DFT results

| crystal | space group | system | theory | ΔE_sub [eV] |
|---|---|---|---|---|
| In3AlN3As | P3m1 | S substituting for As, 1 in 4 | PET-OMAD-S (machine-learned potential) | -1.68 |
| Sc4Pt3Ag | R-3m | W substituting for Sc (8-fold site), 1 in 16 | PET-OMat-S (machine-learned potential) | 3.13 |
| MgHfZn11 | P-1 | Cd substituting for Zn (site 5 of 7), 1 in 22 | PET-OMat-S (machine-learned potential) | 0.34 |
| Ba6HfO8 | Fm-3m | Sr substituting for Ba, 1 in 12 | PBEsol | -0.21 |